Measurements on CaMoO4 (I41/a) find a bulk modulus of 81.5 GPa (scheelite, 298 K, isothermal, K' fixed at 4, high-pressure X-ray diffraction). According to vdW-DF3-opt2, scheelite-type calcium molybdate has a bulk modulus of 83 GPa.